ordered Zr0.4Ti0.6N (space group R-3m), neutral v_Ti (site 1 of 2), 40-atom supercell by GGA-PBEsol => DOS within ~0.4 eV of EF 0.347 states/eV per atom
wurtzite boron nitride, Hg_B, substitution level 1/18 by GGA-PBEsol => cell parameter a 2.603 Å, cell length c 4.330 Å, ⟨d⟩ from the doped site to its 4 NNs 1.997 Å, atomic volume change ΔΩ/Ω0 7.977 %
titanium molybdenum sulfide TiMo3S8 (space group P-6m2), neutral S_i, 36-atom supercell by PBE+D3(BJ) => maximum atomic displacement in the host lattice 1.557 Å
magnesium zinc oxide Mg5ZnO6 (space group Cmmm), (010) surface plane, film 6.3 angstroms in thickness by GGA-PBEsol => average nearest-neighbor distance 2.096 Å, film thickness measured between the outermost atomic centers 4.361 Å, minimum interatomic distance 2.080 Å
HInO2 (100) surface (space group Pmn21), film 11.7 angstroms in thickness by HSE06@PBE => valence band maximum below the vacuum level 7.68 eV
ordered Ti0.75Zr0.25S2 (space group P2/m) by PBE+D3(BJ) => mean separation ⟨d⟩ between titanium and its 6 closest neighbors 2.427 Å
yttrium palladium germanide YPdGe (space group F-43m) by GGA-PBE => volume 22.2 Å³/atom
calcite-type GaBO3 (space group R-3c), neutral O vacancy, 40-atom cell by DFT-LDA => calculated largest energy gap near the Fermi level 2.978 eV, calculated E_gap (HOMO-LUMO) 2.978 eV